AlRu intermetallic, (110)-cut slab, about 8 Å thick, with gallium in place of the outermost aluminum | PBE | computed VBM–CBM gap 0.00 eV
cubic Y4P3N in Pm-3m, no. 221 | PBE | computed VBM–CBM gap 0.00 eV
zinc-blende CdSe in F-43m, (110) surface, 6.4 Å film | PBE | computed VBM–CBM gap 1.62 eV; vs expt.: bulk CdSe (sphalerite, F-43m): band gap 1.7 eV (300 K, direct)
trigonal Ga3PAsSb in P3m1, no. 156 | PBE | computed VBM–CBM gap 0.00 eV
HfO2 in P42/nmc | PBE | computed VBM–CBM gap 4.62 eV; vs expt.: HfO2 (phase not stated): band gap 5.6 eV (approximate, gate dielectric)
TiPtSi2 in P21/m, (010) surface, 7.4 Å film | PBE | computed VBM–CBM gap 0.00 eV
GeSi3H, 2D form, H → Br in the outermost H layer | r2SCAN | computed VBM–CBM gap 0.68 eV
SnGeBi4Te8 in C2/m, sheet, 2 layers | r2SCAN+rVV10 | computed VBM–CBM gap 0.75 eV
wurtzite GaAs in P63mc, (11-20) surface, 4.0 Å film | PBEsol | computed VBM–CBM gap 1.74 eV; vs expt.: bulk GaAs (ZnS type, F-43m): band gap 1.35 eV (298 K)
beta-gallia(100) surface in C2/m, no. 12, slab thickness = 6.0 Å | PBE | computed VBM–CBM gap 2.26 eV; vs expt.: bulk Ga2O3 (β, C2/m): optical gap 4.7 eV (single crystal, (100) face, UV transmission)
monoclinic iridium palladium nickel silicide (Ir3Pd2Ni3Si4) in Pm, no. 6 | PBE | computed VBM–CBM gap 0.00 eV
β-Y2Si2O7 in C2/m, (110) surface, 16.1 Å film | WC | computed VBM–CBM gap 4.31 eV